Calculations on Ca4Al3CrSiBO14 (space group P1) with r²SCAN+U and HSE06 yield a static k value of 10. Calculations on PtB2S4O16 (space group P-1) with r²SCAN and r²SCAN+rVV10 yield a static k value of 4. Calculations on Sr2CoN2 (space group I4/mmm) with r²SCAN and HSE06 yield a static k value of 15. Calculations on ZnGaCrO4 (space group Imma) with r²SCAN+U and HSE06 yield a static k value of 10. Calculations on ErCl3 (space group C2/m) with r²SCAN and r²SCAN+rVV10 yield a static k value of 5. Calculations on Ga4Sb3As (space group P-43m) with r²SCAN and r²SCAN+rVV10 yield a static k value of 16. Measurements on GaAs0.25Sb0.75 (alloy) find a static permittivity of 13.6 (film, 77 K, spectral thermal emittance). Calculations on Cs2MnP2O7 (space group Pnma) with r²SCAN+U and HSE06 yield a static k value of 6. With r2SCAN, we obtain for AgAuSe (space group Cmcm) a static k value of 11. With r²SCAN and HSE06, we obtain for Ag2CuMgF6 (space group P21/c) a static k value of 9. With r²SCAN and HSE06, we obtain for CaCuGe2O6 (space group P21/c) a static k value of 11. With r2SCAN, we obtain for SrCa2F6 (space group I4/mmm) a static k value of 7. With r²SCAN+U and HSE06, we obtain for CrNbO4 (space group I41md) a static k value of 52. Experiment gives CrNbO4 (P42/mnm) a static permittivity of 22 (ceramic, at 4 GHz). With r2SCAN, we obtain for α-PbO2-type SnO2 (space group Pbcn) a static k value of 12. Experiment gives SnO2 (P42/mnm) a static permittivity of 13 (298 K). With r²SCAN and r²SCAN+rVV10, we obtain for CaSn2S5 (space group Pmmn) a static k value of 11. With r2SCAN, we obtain for CsK2PdF5 (space group P4/mbm) a static k value of 6. Calculations on BaNiIrO6 (space group P312) with r²SCAN+U and HSE06 yield a static k value of 14.